Simulation summary

Crystal & Space group & Case & Functional & Result \\
\hline
Ir₇Nb₅ & Pmm2, orthorhombic & at 8 GPa & r²SCAN & longest Ir–neighbour distance in the first coordination sphere 2.887 Å; volume change -2.624 % \\
WMoIr2Co4 & Amm2 & +1% biaxial strain in the (001) plane & GGA-PBEsol & longest Ir–neighbour distance in the first coordination sphere 2.727 Å; strain perpendicular to the (001) plane -0.728 % \\